First-principles data

Formula	Space group	Case	Theory	Remark	Result
amorphous In-Zn-O with In:Zn = 1:3	-	O atom (of those within 4 Å) whose 1s level changes most at an O vacancy holding one H (charge -1; with two electrons trapped on metals)	r2SCAN ΔSCF	not checked against measurements; a learned potential made the glass; without the cell's charged background, about 0.2 eV higher per unit of positive charge; most sites may ionize in a larger cell; some sites include a lasting rearrangement of the glass; most sites are probably less stable than at charge +1	mean O 1s core-level binding-energy shift over 9 sites (relative to the O mean in the defect-free film) -0.39 eV; XPS binding-energy shift of O 1s from the oxygen average in the defect-free film (lowest value among 9 sites) -1.17 eV; highest O 1s core-level shift among 9 sites, relative to the mean O 1s binding energy of the defect-free film 0.77 eV
low-density amorphous InGaZnO4 (4.75 g/cm³) with one O atom replaced by Cl	-	at an O site originally bonded to Ga at 1.80 Å, Zn at 1.91 Å, Zn at 2.10 Å, Fermi level at the conduction band minimum, against ½Cl2 and ½O2	HISS	a learned potential made the glass; not checked against measurements; one site in one model	formation energy of the defect in the +1 charge state 1.65 eV; formation energy of the defect in the -1 charge state 1.88 eV
heavily fluorine-doped β-Ga2O3 (C2/m) with dopants occupying 2.78% of the oxygen sites (1.6×10²¹ atoms/cm³)	-	periodic array of neutral dopants, site beside 3 Ga (1 of them tetrahedral), at the undoped r2SCAN lattice, site symmetry m, no spin-orbit coupling	LAK on r2SCAN geometries	not checked against measurements; another form is close in energy, and other methods may prefer it	height of the Fermi level above the conduction band bottom for rigid-band doping of the pure crystal to the same free-electron density 1.339 eV; DOS(E_F) of the pristine host under equivalent rigid-band electron doping 2.3e+21 per eV per cm³
diffusion of the pair of substitutional S and a vacancy on Ni sites along the Σ5 (310)[001] symmetric tilt grain boundary in CsCl-type NiAl	-	-	DFT (PBEsol)	not checked against measurements; a lower path may exist	activation energy for migration along [001] 1.35 eV; activation energy for migration along [1-30] 3.76 eV; lowest-direction migration energy relative to bulk -1.35 eV; migration barrier in the easiest direction minus the bulk's, plus the segregation energy -3.50 eV
hexagonal trisilicon tetranitride	P63/m, #176	β-Si3N4-type structure, in compression along [0001], other stresses relaxed	r2SCAN meta-GGA	past the first instability in r2SCAN	elastic strain energy per atom under a compressive strain of 12% 316.4 meV/atom; elastic strain energy per atom under a compressive strain of 14% 449.0 meV/atom; elastic strain energy per atom under a compressive strain of 16% 612.4 meV/atom; elastic strain energy per atom under a compressive strain of 18% 810.6 meV/atom; elastic strain energy per atom under a compressive strain of 20% 1048.4 meV/atom; elastic strain energy per atom under a compressive strain of 22% 1330.8 meV/atom
Al5Mo	R-3c	Mo on Al's site, the 18e Al site	RPBE + defect scattering theory	not checked against measurements	orientationally averaged specific residual resistivity (dilute limit) 100 μΩ cm per at.%
amorphous HfO2 surface with an OH density of 6.7 nm⁻²	-	reaction C6H13S* → C6H12 + S* + H* at a full inhibitor layer of hexanethiol (bound by HexSH + OH* → C6H13S* + H2O; 4.2 per nm²), 1.19 nm² cell	transition-state theory on optB88-vdW//r2SCAN+rVV10	r2SCAN+rVV10 missed its lab check on layers' densities and losses; one patch of a glass that a learned potential made; with estimated vibrations	log10 k_fwd (k_fwd in s⁻¹) at 250 °C -6.1
NH2 on amorphous Al2O3 (7.2 F per nm²)	-	coverage 0.90 per nm², intact	r2SCAN+rVV10	not checked against measurements; one small patch, and a learned potential made the glass; the surface is metastable, as it has a lower form	E_ads (negative for stable adsorption) -1.50 eV